HSE06 hybrid DFT predicts that tetragonal NbPt₃ intermetallic (space group I4/mmm, tetragonal) has a DOS within ~0.4 eV of EF of 0.358 states/eV per atom.